DFT results

Sr$_3$Zn$_4$Sn$_2$ (space group C2/m) was studied in DFT (r2SCAN), where its reflectivity at 450 nm equals 41 %, its reflectivity at 550 nm equals 52 %, its reflectivity at 633 nm equals 60 % and its reflectivity at 650 nm equals 61 %.
Within DFT (r2SCAN), Mg$_4$Co (space group Ibam) is found to have an elastic stiffness constant C$_{44}$ of 9.0 GPa, an elastic stiffness constant C$_{55}$ of 32.5 GPa and an elastic stiffness constant C$_{66}$ of 10.6 GPa.
CsHIBr (space group Pm) was studied in r2SCAN+rVV10, where its cesium electric field gradient (V$_{zz}$) equals 1.75 ×10²¹ V/m², its EFG asymmetry parameter η at the Cs site equals 0.66, its absolute value of eQV_zz/h at the cesium nucleus equals 0.145 MHz, its position of the highest-frequency peak in the cesium NQR spectrum equals 0.030 MHz, its hydrogen electric field gradient (V$_{zz}$) equals 0.56 ×10²¹ V/m² and its EFG asymmetry parameter η at the H site equals 0.01.
Within DFT (r2SCAN), ScHfNb (space group P4/nmm) is found to have a bulk modulus B of 91 GPa.
ordered Ti$_3$Ga$_{0.5}$Al$_{0.5}$ (space group P-6m2) was studied in DFT (r2SCAN), where its shear modulus G equals 61.6 GPa, its elastic modulus equals 157 GPa, its transverse contraction ratio equals 0.28, its density equals 4.86 g/cm^3, its bulk modulus equals 117 GPa and its A^U equals 0.21.
La$_5$Cu$_4$GaAl$_{15}$ (space group I4mm) was studied in DFT (r2SCAN), where its La 5d projected DOS at the Fermi level (states/eV per La atom) equals 0.35, its La 4f projected DOS at the Fermi level (states/eV per La atom) equals 0.065, its Cu 3d projected DOS at the Fermi level (states/eV per Cu atom) equals 0.043, its Ga 4s projected DOS at the Fermi level (states/eV per Ga atom) equals 0.035, its Ga 4p projected DOS at the Fermi level (states/eV per Ga atom) equals 0.19 and its Al 3p projected DOS at the Fermi level (states/eV per Al atom) equals 0.15.
Zr2TaIr3 (space group Immm) was studied in DFT (r2SCAN), where its elastic stiffness constant C$_{44}$ equals 121 GPa, its elastic stiffness constant C$_{55}$ equals 59.4 GPa and its elastic stiffness constant C$_{66}$ equals 107 GPa.
Mn$_3$P$_2$ (manganese(II) phosphide) (space group C2/m) was studied in DFT (r2SCAN), where its free-carrier plasma frequency equals 2.04 eV, its root-mean-square Fermi velocity equals 2.20 ×10⁵ m/s, its ρ$_{0λ}$ product equals 28.2 ×10⁻¹⁶ Ω m², its ω$_p$,min equals 1.81 eV, its largest principal plasma frequency equals 2.32 eV and its electrical resistivity times electron mean free path (ρ·λ) for transport along the best axis equals 22.3 ×10⁻¹⁶ Ω m².